Simulation summary

formula & symmetry & theory & remark & energy of formation [eV/atom] \\
\hline
Cr3W2 & C2/m & DFT (LDA) & doubtful: it includes the strain energy of another functional's geometry & 0.12 \\